DFT results

We ran transition-state theory on HSE06-D3(BJ)//r2SCAN+rVV10 on the reaction O-H* + Mo(PhEt)2 → O-Mo(PhEt)(PhEt·H)* (Mo(PhEt)2 = bis(ethylbenzene)molybdenum) on dehydrated a-SiO<sub>2</sub> (1.4 free OH nm⁻², strained and exposed Si) (cell footprint 1.45 nm², gas pressure set to 10 Pa) (remark: r2SCAN+rVV10 missed its lab check on sticking probabilities; a lower path may exist; one patch of a glass that a learned potential made; the slab has a lower form; with estimated vibrations) and found that its log10 of the rate constant of the reaction from the adsorbed state in s⁻¹ (250 °C) is -2.2.